First-principles data

formula, space group, theory, avg. distance from B to its 4 NNs [Å]
Ga7BIn4P8As4, Fmm2, r2SCAN, 2.113